Calculated properties

[r²SCAN] K2CdSnCl6 [R-3]: electron effective mass = 0.46 electron masses
[GGA-PBEsol] Li₂ZnGeTe₄ [No. 82]: electron effective mass = 0.54 electron masses
[r2SCAN+D3(BJ)-ATM] Ca₄Cl₅F₃ [No. 6]: electron effective mass = 1.06 electron masses
[GGA-PBEsol] ordered Ca₀.₂₅Sr₀.₇₅S [No. 123] (remark: doubtful): electron effective mass = 0.40 electron masses
[r²SCAN] Pb₃Sn₂S₂Se₃ [No. 160] (remark: doubtful: the gap is so narrow that the bands may be inverted): electron effective mass = 0.11 electron masses
[GGA-PBEsol] calcium indium oxide [No. 63]: electron effective mass = 0.24 electron masses
[rev-vdW-DF2] CaAl₂Te₄ [No. 97]: electron effective mass = 0.28 electron masses
[vdW-DF2] AgZnCl3 [Cmc21]: electron effective mass = 0.36 electron masses
[r²SCAN] SrP₄ [No. 14]: electron effective mass = 0.98 electron masses
[GGA-PBEsol] KRb3Tl2I6 [C2] (remark: doubtful): electron effective mass = 0.42 electron masses
[GGA-PBEsol] LuGaAl₂S₆ [No. 160]: electron effective mass = 0.27 electron masses
[rVV10] ordered Sn₀.₅Ge₀.₅TiO₃ [No. 6] (remark: doubtful): electron effective mass = 2.78 electron masses
[GGA-PBEsol] Ba₂Sr₂AsSbI₂ [No. 10] (remark: doubtful): electron effective mass = 0.38 electron masses
[r²SCAN] CaPb2SnTe4 [P4/mmm]: electron effective mass = 0.17 electron masses
[rVV10] AlSiTe [No. 166]: electron effective mass = 0.30 electron masses
[GAM] chalcopyrite zinc silicon nitride: electron effective mass = 0.34 electron masses
[TASK] ordered Sc₀.₅In₀.₅N [No. 59] (remark: doubtful): electron effective mass = 0.70 electron masses
[GGA-PBEsol] Sr₂SeH₂ [No. 139]: electron effective mass = 0.40 electron masses
[HLE17] CaIn₂PbCl₆ [No. 146]: electron effective mass = 2.19 electron masses
[GGA-PBEsol] ordered Ba₀.₅Sr₁.₅MgP₂ [No. 8]: electron effective mass = 0.41 electron masses
[LDA] Ag₂SbAlTe₄ [No. 82]: electron effective mass = 0.51 electron masses
[LDA] Rb2AuAs [Cmcm]: electron effective mass = 0.27 electron masses
[r²SCAN] ordered Rb₀.₅Cs₀.₅IO₃ [No. 6]: electron effective mass = 0.59 electron masses
[GGA-PBEsol] ordered Mg₀.₂₅Cd₀.₇₅Se₀.₂₅S₀.₂₅Te₀.₅ [No. 6]: electron effective mass = 0.09 electron masses
[rVV10] ZrSn2S5Se [P3m1]: electron effective mass = 0.57 electron masses
[AK13] Hf₂ZrPbO₈ [No. 82]: electron effective mass = 1.06 electron masses
[revTPSS] NaGeP [No. 186]: electron effective mass = 0.27 electron masses
[r²SCAN] CsNa₂As [No. 225]: electron effective mass = 0.13 electron masses
[mBEEF] ordered Cs₀.₅K₀.₅LiSe [No. 99]: electron effective mass = 0.37 electron masses
[r2SCAN+D3(BJ)-ATM] Cs2Rb2OI2 [I4/mmm]: electron effective mass = 0.36 electron masses
[MN12-L] MgBeC4 [Cmmm]: electron effective mass = 0.47 electron masses
[SCAN+rVV10] MgPbS2 [P63mc]: electron effective mass = 0.43 electron masses